First-principles data

* tetragonal Ta3Si4 (I4/mmm): optPBE-vdW N(E) within ~0.2 eV of EF 0.423 states/eV per atom
* rhombohedral GaRbCs2F6 (R-3): PBEsol low-frequency dielectric constant 9.5
* orthorhombic NaKRbCsS2 (Pmm2): r²SCAN+D3(BJ) average electronic part of the relative permittivity 3.389, direction-averaged n(0) 1.841
* rhombohedral AlHf2C (R-3m): SCAN+rVV10 atomic volume 16.2 Å³/atom